Compound, Space group, Method, Remark, Formation energy from the elements [eV/atom], observed
Ga4SnSiO10, Amm2, DFT-PBEsol, -, -1.98, -
Pb4S3Te, Cm, DFT-PBEsol, -, -0.36, -
HfSnS4, I212121, SCAN, doubtful: it includes the strain energy of another functional's geometry, -0.96, -
Mg2ZnO3, Immm, BLYP, -, -2.59, -
Tl2Te5, I4/m, DFT-r2SCAN, -, -0.09, -
CdZnSSe, Pmm2, DFT-r2SCAN, doubtful: it includes the strain energy of another functional's geometry, -0.82, -
MnGeO2, C2/m, DFT (LDA), doubtful: it includes the strain energy of another functional's geometry, -1.24, -
ZrTi3Si4, Pmm2, DFT-PBE, -, -0.51, -
Pt4SiHf3, Pm, TPSS, doubtful: it includes the strain energy of another functional's geometry, -0.91, -
Ta2HfSnS4, P-6m2, DFT-PBE, doubtful: it includes the strain energy of another functional's geometry, -0.81, -
Mo4S4SeTe3, P3m1, MACE-MPA-0 (machine-learned potential), doubtful: it includes the strain energy of another functional's geometry, -0.55, -
cubic zirconium nitride, -, DFT (LDA), -, -2.20, formation enthalpy -365.5 kJ/mol (298 K)
PbSrHf2O6, Amm2, DFT (LDA), -, -3.35, -
Au2In3, C2/m, r2SCAN+rVV10, doubtful: it includes the strain energy of another functional's geometry, -0.17, -
La2YLuO6, Pm, SevenNet-l3i5 (machine-learned potential), -, -3.47, -
PbP, C2/m, DFT (LDA), doubtful: it includes the strain energy of another functional's geometry, 0.15, -
GeHf5N8, R-3m, PET-MAD-S 1.6 (machine-learned potential), -, -1.53, -
A15 Nb3Si, -, DFT-PBE, doubtful: it includes the strain energy of another functional's geometry, -0.37, -
MgCdZn3O5, R3m, DFT-PBE, -, -1.54, -
Sr2HfTiO6, I4/m, DFT-PBE, doubtful: it includes the strain energy of another functional's geometry, -3.20, -
KYHf2Se6, Amm2, DFT-PBEsol, -, -1.25, -
SnCuO2, Pm, DFT-PBE, -, -0.85, -
Cd3SSeTe, Cm, DFT-PBE, -, -0.56, -
TaWMo2P4, Pmm2, PET-MAD-S 1.6 (machine-learned potential), -, -0.68, -